According to GGA-PBEsol, ordered ZnSe0.25S0.25Te0.5 (space group P-42m, #111) has an energy of mixing from Zn2SeTe and Zn2STe in the P-4m2 structure of 1.246 meV/atom.